Q: What does LDA give for substitutional tin on the niobium site (Sn_Nb) in C15 Cr₂Nb (Fd3̄m) (1/8 substitution) (remark: doubtful: it includes the strain energy of another functional's geometry)?
A: The substitutional energy is 0.0 eV.

Task: estimate the LAK result for a (001)-oriented surface of GeSi₂ (Pmna) (H-passivated thin film, t = 11.0 Å).
Answer: EA 3.5 eV

Q: What does r²SCAN give for substitutional phosphorus on the oxygen site (P_O) in Mg₂Ca₆O (Fm3̄m) (1/4 substitution)?
A: The substitutional energy is 3.3 eV.

Task: estimate the r²SCAN result for MoZrHfN₃ (P6̄m2).
Answer: electronic density of states near the Fermi level (within about 0.4 eV) 0.522 states/eV per atom

Task: estimate the HSE06 result for a neutral vacant indium site (Va_In) in In₃Rh₂Hf₃ (P31m) (48-atom supercell).
Answer: electronic density of states near the Fermi level (within about 0.4 eV) 0.374 states/eV per atom

Task: estimate the PBEsol result for a (111)-oriented surface of OsCs₂Cl₆ (Fm3̄m) (11.7 Å thin film).
Answer: surface formation energy 0.1 J/m²

Task: estimate the HLE17 result for a (100)-oriented surface of ScYTe (P4/nmm) (6.3 Å thin film).
Answer: work function 3.8 eV

Task: estimate the r²SCAN result for CaMg5As4 (P-3m1).
Answer: average electron effective mass 0.38 m_0

Task: estimate the CAM-B3LYP result for Zn₈Hg₂S₂Te₅Se₃ (C2).
Answer: theoretical band gap 4.4 eV

Q: What does HISS give for a (112̄0)-oriented surface of CuKTe (P6̄m2) (6.6 Å thin film)?
A: The ionisation energy is 4.9 eV.

Q: What does optPBE-vdW give for substitutional indium on the zinc site (In_Zn) (site 1 of 4) in Zn₄HgMg₃Te₈ (P3m1) (1/12 substitution) (remark: doubtful: it includes the strain energy of another functional's geometry)?
A: The substitutional energy is 0.8 eV.

Experiment gives USb (Fm-3m) an ordered moment of 2.82 μB (NaCl type, for U, extrapolated to 0 K, neutron diffraction).
Q: What does PBEsol+SOC give for USb (Fm3̄m)?
A: The electronic density of states near the Fermi level (within about 0.2 eV) is 3.254 states/eV per atom, the maximum local spin moment is 1.942 μ_B and the max. abs. orbital moment on a single atom is 3.130 μ_B.